1. fluorinated monoclinic HfO₂(1̄11) with a surface F density of 18.3 × 10¹⁴ cm⁻², surface F atom (bonded to 2 Hf; 0.3 Å below the adsorbate-free surface's top heavy atom; one of 2 alike) beside intact adsorbed Si(OEt)4, adsorbed at an areal density of 0.76/nm²: r²SCAN on r²SCAN+rVV10 geometries (remark: the surface is metastable, as it has a lower form; a bond of the surface opens) ground-state QTAIM charge of F -0.75 e, final-state Bader charge of F, including the core-hole charge 0.00 e, max–min spread in initial-state F 1s chemical shifts among like atoms 0.09 eV
2. ZrHfO₄ (#7), lanthanum–tantalum defect pair (La_Hf–Ta_Hf), polar orthorhombic phase, Hf and Zr in alternate (001) planes, charge +1, spin 1/2, about C1 symmetry, nucleus: La with 8 O at 2.29 to 2.96 Å, part of the defect, 2.32 Å from the atom with the most spin: DFT-HSE06 (remark: a lower, rearranged state exists; the isotropic part lacks core polarization) principal ¹³⁹La hyperfine coupling of smallest magnitude 63.8 MHz, middle eigenvalue of the ¹³⁹La hyperfine interaction tensor (ordered by absolute value) 64.6 MHz, largest-magnitude principal value of the HFC tensor A(¹³⁹La) 207 MHz
3. amorphous CaMgSi2O6, reaction Ca-O + H2 → Ca-H + H-O of one molecule with one Ca-O bond, at one 2.31 Å bond picked for a low transition state, with the attacked Ca bonded to 6 O, and the leaving O to 1 Si and 2 Ca at angles of 108° and 132° to the bond, with the molecule beside it, before it reacts: r²SCAN+rVV10 (remark: a learned potential made the glass) Bader charge on the attacked Ca atom 1.66 e, net Bader charge on the departing O -1.56 e, net Bader charge on the reacting molecule's attacking H -0.05 e, transferred-H Bader charge 0.02 e
4. reaction Ru(CH3C(CH2)CC(CH2)CH3)(dmpd)* → Ru(dmpd)* + CH3C(CH2)CC(CH2)CH3* on Ru(10-11), dmpd: 2,4-dimethylpentadienyl: rev-vdW-DF2 (remark: this method missed its lab check; close to its periodic image, so may depend on the cell's size) energy barrier for the surface reaction from the adsorbed initial state 0.58 eV
5. a-In-Ga-O (cation ratio In:Ga = 1:5), O atom (neighbours Ga at 1.86 Å (which has 4 O), Ga at 1.91 Å (4 O), Ga at 2.03 Å (4 O); 1.69 Å from the defect) at an O vacancy (charge +2; the missing O was bonded to 3 Ga; nearest metals Ga at 2.2 Å, Ga at 2.3 Å, Ga at 2.3 Å, Ga at 3.4 Å and In at 3.4 Å), smeared by 1 eV, energy axis anchored to the peak position measured for ZnO: r²SCAN with a full core hole (remark: such values missed their lab check; a learned potential made the glass) O K-edge absorption threshold (taken at a cross-section of 0.25 Mb) 532.76 eV, O K-edge XAS centroid (528–548 eV) 538.59 eV, X-ray absorption peak energy E_p (O K edge, 1st of 2 peaks) 534.0 eV, O K-edge XAS peak position (peak 2 of 2) 545.3 eV
6. P at the coincidence interface of Ir(111) with N-terminated wurtzite AlN(000-1), one solute atom per 0.77 nm², matched at 4:3 surface cells, rotated by 30°, AlN strained by 1% and 1%: RPBE (remark: not checked against measurements; an idealized interface, with no sites tried inside the AlN) min E_seg vs. substitutional solute in bulk Ir (E_seg < 0: segregation favored) -2.27 eV
7. Ag (#225), stretched along [100], otherwise unconstrained: DFT-r2SCAN (remark: past the first instability in r2SCAN) smallest Christoffel matrix eigenvalue ρv² over all directions at 12.5% tensile strain -3.0 GPa, smallest Christoffel matrix eigenvalue ρv² over all directions at 20% tensile strain -10.1 GPa, smallest Christoffel matrix eigenvalue ρv² over all directions at 30% tensile strain -13.5 GPa
8. a-In-Zn-O (cation ratio In:Zn = 1:1), H atom (neighbours In at 1.82 Å (which has 5 O), Zn at 2.10 Å (4 O); nearest O at 2.61 and 2.80 Å) at an O vacancy holding one H (charge -1; as H on metal; the missing O was bonded to 1 In and 3 Zn; nearest metals Zn at 2.2 Å, Zn at 2.2 Å, Zn at 2.2 Å, In at 2.3 Å and Zn at 2.7 Å): LAK on r²SCAN geometries (remark: such values missed their lab check, which had only other elements; a learned potential made the glass; it may ionize in a larger cell; metals trap two of the electrons, and in HSE06 such forms are almost never as stable as charge +1) C_Q(²H) 0.050 MHz, asymmetry parameter of the nuclear quadrupole interaction 0.12
9. galena (PbS), hydrogen interstitial (Hᵢ): r²SCAN+rVV10 net atomic charge of H from Bader analysis, defect charge state +1 -0.04 e, net atomic charge of H from Bader analysis, defect charge state -1 -0.46 e
10. short-circuited Ru(0001)/Hf₀.₅Zr₀.₅O₂(111)/Ru(0001) capacitor with a polar Pca2_1 film, 6 cation planes thick, ordered alloy, hcp Ru strained to fit the film, abrupt single-domain model, polarization counted from cubic fluorite, with Ge in place of all the outermost cations at its top interface, polarized away from the top interface: RPBE on r²SCAN+rVV10 geometries (remark: not checked against measurements) electron barrier shift ΔΦ_e at the upper interface (nonstoichiometric minus stoichiometric) 0.60 eV
11. amorphous-phase GeS₂, reaction S-S + CH3OH → S-OCH3 + H-S of one molecule with one S-S bond, d(S–S) = 2.06 Å, site selected for a low-lying TS, attacked S (1 S + 1 Ge), leaving S (1 S + 1 Ge, at 93° to the bond): PBE0-D3(BJ) on r²SCAN+rVV10 geometries (remark: not checked against measurements; a learned potential made the glass) relative energy ΔE of the reactant complex (free gas + empty glass = 0) -0.19 eV
12. crystalline GaAs (F-43m) containing 6.25 Sn_As impurities per hundred As sites (1.4×10²¹ cm⁻³), periodic dopants in charge state q = 0, undoped lattice parameters from r2SCAN, w/o SOC: TASK on r²SCAN geometries (remark: the same calculation in HSE06 missed its lab check) calculated shift in band-gap energy when the undoped host is given as many holes, balanced by a uniform negative background charge 0.013 eV, shift of the absorption edge to higher energy in the dopant-free host with the same number of holes in jellium 0.648 eV, hole optical mass in the jellium-doped pure host at equal carrier density 0.429 m_0, unscreened plasma frequency ħω_p (undoped host, same hole density, compensating jellium) 2.10 eV